Simulation summary

r2SCAN predicts that SrCu2F6 (space group Fmmm) has a magnetic moment of 0.00 μB per atom.

r2SCAN+U gives trirutile V2WO6 a magnetic moment of 0.00 μB per atom.

r2SCAN predicts that MgBe2P2 (space group P-3m1) has a magnetic moment of 0.00 μB per atom.

r2SCAN gives NiInGe (space group R3m) a magnetic moment of 0.00 μB per atom.

r2SCAN predicts that Mg2ZnO3 (space group Imm2) has a magnetic moment of 0.00 μB per atom.

r2SCAN+U predicts that Cs4BiCu6SbF22 (space group P1) (remark: the magnetic order is undecided) has a magnetic moment of 0.06 μB per atom.

r2SCAN+U gives Y2AgNiO5 (space group Immm) a magnetic moment of 0.00 μB per atom.

r2SCAN predicts that NaPdZn (space group P4/mmm) has a magnetic moment of 0.00 μB per atom.

r2SCAN predicts that Cu2ZnSiO4 (space group I-42m) has a magnetic moment of 0.00 μB per atom.

r2SCAN+rVV10 gives Cu6AsP2 (space group P-3m1) a magnetic moment of 0.00 μB per atom.

r2SCAN predicts that Sn3Ge2 (space group R-3m) has a magnetic moment of 0.00 μB per atom.

r2SCAN+rVV10 gives Cu3AlP2 (space group I-42d) a magnetic moment of 0.00 μB per atom.

r2SCAN gives Mg3(BO3)2 (space group R-3c) a magnetic moment of 0.00 μB per atom.

r2SCAN+rVV10 predicts that GeTa2O7 (space group C2/c) has a magnetic moment of 0.00 μB per atom.

r2SCAN predicts that Hf2Zr2CN3 (space group R-3m) has a magnetic moment of 0.00 μB per atom.

r2SCAN+rVV10 gives Sc3AsSe6 (space group C2) a magnetic moment of 0.00 μB per atom.